cubic Co6Mn2C in Fm-3m was studied in r2SCAN, where its magnetic moment at the Mn site equals 3.54 Bohr magnetons, its magnetic moment at the Co site equals 1.23 Bohr magnetons and its magnetic moment at the C site equals -0.11 Bohr magnetons.
Within r2SCAN+U, rhombohedral NpGaIn2Cl6 in R3 is found to have a magnetic moment at the Np site of 3.69 Bohr magnetons.
tetragonal Pt2Pd3 in I4/mmm was studied in r2SCAN, where its magnetic moment at the Pt site equals 0.41 Bohr magnetons.
Within r2SCAN+U+rVV10, K2VCl6 in Immm is found to have a magnetic moment at the V site of 0.96 Bohr magnetons.
Within r2SCAN, tetragonal Zn12Pd3Mn in P4/mmm is found to have a magnetic moment at the Mn site of 3.59 Bohr magnetons.
monoclinic RuFeNa2O6 in P21/c was studied in r2SCAN+U, where its magnetic moment at the Fe site equals 3.91 Bohr magnetons and its magnetic moment at the Ru site equals -0.48 Bohr magnetons.
Within r2SCAN, monoclinic FeMn2Se4 in C2/m is found to have a magnetic moment at the Mn site of 3.95 Bohr magnetons and a magnetic moment at the Fe site of -3.51 Bohr magnetons.
Within r2SCAN, cubic CuNi6Sc12 in Im-3 is found to have a magnetic moment at the Sc site of 0.09 Bohr magnetons, a magnetic moment at the Ni site of 0.04 Bohr magnetons and a magnetic moment at the Cu site of 0.07 Bohr magnetons.